Computed values

compound, symmetry, system, method, surface formation energy [J/m2]
MoNi8, I4/mmm, (411) surface, DFT (r2SCAN), 2.54
Y3Pd2, R-3, (0001) surface, r²SCAN+rVV10, 1.26
Fe5B2 (131) surface, "Cmmm, #65", -, DFT (r2SCAN), 2.67
ZnAl2GeN4 (230) surface, "Pmn21, #31", -, DFT (r2SCAN), 2.12